HfZr4N5 [I4/m], +3.6% biaxial strain in the (100) plane
functional: revPBE
volume: 12.9 Å³/atom

hexagonal zirconium tungsten sulfide ZrWS₄ [P-6m2, No. 187]
functional: PBE+D3(BJ)
density: 5.786 g/cm³
mean distance to the nearest neighbour: 2.484 Å
lattice constant a: 3.329 Å
lattice constant c: 12.06 Å
mean distance from the W site to its 6 nearest neighbours: 2.447 Å

antifluorite rubidium sulphide [Fm-3m, No. 225]
functional: DFT (PBE)
theoretical band gap: 1.96 eV

Pb5S4Se [I4/mmm]
functional: r2SCAN meta-GGA
theoretical smallest direct gap: 0.623 eV

orthorhombic TiGeO₄ [Cmmm, No. 65], using the SnGeO₄ cell parameters
functional: PET-OMat-S+D3(BJ) (machine-learned potential)
bulk modulus: 140 GPa

rhombohedral CuAlAsI [R3m, No. 160]
functional: r2SCAN+D3(BJ)
density of states within about 0.2 eV of the Fermi level: 0.329 states/eV per atom
mean Fermi velocity: 7.543 10⁵ m/s

In3GaN3As [P3m1]
functional: r2SCAN meta-GGA
lowest optical phonon at the zone centre (negative if imaginary): 35.29 cm⁻¹

trigonal NbSi₃C₄ [P3m1, No. 156]
functional: r2SCAN meta-GGA
density of states within about 0.2 eV of the Fermi level: 0.297 states/eV per atom

Sn3GeO8 [P2/m]
functional: DFT-LDA
theoretical smallest direct gap: 0.497 eV

hexagonal CaCu₅ intermetallic [P6/mmm, No. 191]
functional: DFT (PBEsol)
density of states within about 0.2 eV of the Fermi level: 0.429 states/eV per atom

orthorhombic cobalt palladium indium antimonide Co₃Pd₃In₂Sb₂ [Pmm2, No. 25]
functional: PET-OMat-S (machine-learned potential)
formation energy: -0.11 eV/atom

rhombohedral ordered Cd₀.₂₅Zn₀.₇₅S₀.₇₅Se₀.₂₅ [R3m, No. 160], +3% (0001) biaxial strain, out-of-plane dimension fixed
functional: DFT (PBEsol)
theoretical smallest direct gap: 1.131 eV

TiPdSi2 [Pmn21]
functional: TPSS
density of states within about 0.2 eV of the Fermi level: 0.424 states/eV per atom

trigonal titanium(IV) sulfide [P-3m1, No. 164], uniaxial [11-20] strain of +2.25%, laterally clamped
functional: DFT-LDA
mean Fermi velocity: 3.292 10⁵ m/s
energy relative to the unstrained cell: 4.389 meV/atom
uniaxial stress, positive in tension: 3.550 GPa

hexagonal gold indium oxide AuInO₂ [P6₃/mmc, No. 194]
functional: DFT (PBE)
theoretical band gap: 0.00 eV

monoclinic Fe₃Co₂Pt intermetallic [P2/m, No. 10], ε_biax = -0.75% in the (001) plane
functional: DFT (PBE)
density of states within about 0.2 eV of the Fermi level: 0.756 states/eV per atom
spin polarisation near the Fermi level: -53.44 %
largest spin moment on one atom: 2.731 μB
energy relative to the unstrained cell: 1.550 meV/atom
mean in-plane stress, positive in tension: -2.612 GPa